DFT results

| compound | symmetry | system | functional | result |
|---|---|---|---|---|
| NbMnCoIn | F$\bar{4}$3m, no. 216 | - | r2SCAN | density of states at the Fermi level 0.063 states/eV per atom |
| Sr$_2$IrNiO$_6$ | I4/m, no. 87 | external pressure of 8 GPa | optB88-vdW | density of states at the Fermi level 0.329 states/eV per atom; spin polarization near the Fermi level 30.88 %; highest spin magnetic moment among all atomic sites 1.610 μ_B |
| TaSiGe$_2$ | P3m1, no. 156 | - | LDA | density of states at the Fermi level 0.835 states/eV per atom; avg. Fermi velocity v$_F$ 2.329 10⁵ m/s |
| Au$_3$Cu$_3$Sn$_2$ | Pm, no. 6 | - | PBE | density of states at the Fermi level 0.288 states/eV per atom |
| PbGe$_9$ | C2, no. 5 | - | r2SCAN | density of states at the Fermi level 0.323 states/eV per atom |
| CuBiH$_4$ | Cmmm, no. 65 | external pressure of 4 GPa | r2SCAN | density of states at the Fermi level 0.203 states/eV per atom |
| TaMoC$_2$ | R$\bar{3}$m, no. 166 | +2.4% (10$\bar{1}$0) biaxial strain | PBEsol | density of states at the Fermi level 0.444 states/eV per atom; avg. Fermi velocity v$_F$ 6.105 10⁵ m/s; strain energy 24.22 meV per atom; mean in-plane stress (negative in compression) 14.64 GPa |
| KTiZr$_2$O$_6$ | P4/mmm, no. 123 | - | PBEsol | density of states at the Fermi level 0.220 states/eV per atom; spin polarization near the Fermi level 100 %; highest spin magnetic moment among all atomic sites 1.011 μ_B |